formula	space group	case	functional	result
ordered Mg0.5Zn0.5O	R-3m, #166	+2.4% axial strain in the [0001] direction	PBE	lowest zone-centre optic mode frequency (negative when imaginary) 138.6 cm-1; direction-averaged optical dielectric constant 4.107
alpha-LiAlO2	R-3m, #166	+0.8% axial strain in the [1-100] direction	PBE	lowest zone-centre optic mode frequency (negative when imaginary) 220.1 cm-1
SrNaIn2	Fm-3m, #225	-2.4% axial strain in the [110] direction	r2SCAN	lowest zone-centre optic mode frequency (negative when imaginary) 52.76 cm-1
ordered Sn0.6Si0.4	R3m, #160	-	GFN1-xTB (tight binding)	lowest zone-centre optic mode frequency (negative when imaginary) 17.99 cm-1
Ba2SbI	P4/mmm, #123	+2.4% isotropic strain within the (001) plane	PET-OMAD-S (machine-learned potential)	lowest zone-centre optic mode frequency (negative when imaginary) 29.66 cm-1
ordered SnS1.6Se0.4	P3m1, #156	-	MACE-MPA-0+D3(BJ) (machine-learned potential)	lowest zone-centre optic mode frequency (negative when imaginary) 15.57 cm-1
MoSeTe	P6_3mc, #186	4 GPa	rev-vdW-DF2	lowest zone-centre optic mode frequency (negative when imaginary) 37.20 cm-1
half-Heusler TiNiSi	-	-	PBEsol	lowest zone-centre optic mode frequency (negative when imaginary) 304.3 cm-1